r2SCAN gives Pd1 Rh3 Ti8 in P4/mmm an energy of formation of -0.6 eV per atom.
r2SCAN+rVV10 gives NdAuSb2 in P4/nmm a states at the Fermi level per eV per atom of its element (Nd 5d) of 0.25, a states at the Fermi level per eV per atom of its element (Au 5d) of 0.072, a states at the Fermi level per eV per atom of its element (Sb 5s) of 0.029 and a states at the Fermi level per eV per atom of its element (Sb 5p) of 0.35.